{"formula": "fluorinated anatase TiO2(101), with 5.2 terminal F and 5.2 bridging F per nm², after adsorbing 3.4 HF per nm²", "case": "1.16 nm² cell", "xc": "HSE06//r²SCAN+rVV10", "remark": "a rebuilt layer, which a real surface needn't reach", "shift of the vacuum level from the unmodified surface (against the potential deep in the slab) [eV]": -0.18}
{"formula": "4.5 nm⁻² HCl adsorbed on β-Si₃N₄(101̄0) with 4.5 nm⁻² NH₂ and 4.5 nm⁻² NH", "case": "1.32 nm² surface cell", "xc": "rev-vdW-DF2//r²SCAN+rVV10", "shift of the vacuum level from the unmodified surface (against the potential deep in the slab) [eV]": 1.03}
{"formula": "clean C(100)-(2×1) surface of diamond, with symmetric dimers, after uptake of 7.9 Cl atoms/nm²", "case": "1.01 nm² surface cell", "xc": "rev-vdW-DF2//r²SCAN+rVV10", "remark": "r2SCAN+rVV10 missed its lab check on level shifts; r2SCAN+rVV10's magnetism here may be an artefact", "shift of the vacuum level from the unmodified surface (against the potential deep in the slab) [eV]": -0.01}